First-principles data

W3NbGeSi7 (space group P4mm)
functional: GGA-PBEsol
DOS near E_F (about ±0.4 eV): 0.199 states/eV per atom
G_H: 178.4 GPa
Hill Young's modulus E_H: 419.1 GPa
elastic constant C11: 376.0 GPa
elastic constant C12: 145.1 GPa
elastic constant C13: 99.39 GPa

MnPtBr6 (space group R-3)
functional: r²SCAN
mean atomic volume: 26.5 Å^3/atom

MgYCu2 (space group Fm-3m)
functional: HSE
elastic constant C44: 12.85 GPa
Voigt-Reuss-Hill Poisson ratio ν_VRH: 0.393
polycrystalline P-wave velocity: 4.061 km/s
aggregate shear-wave velocity V_S: 1.703 km/s
Debye temperature derived from elastic moduli: 216.3 K

c-BAs, +3% uniaxial strain along [001], other dimensions held
functional: GFN1-xTB (tight binding)
softest optical mode frequency at q = 0 (negative if unstable): 674.4 cm-1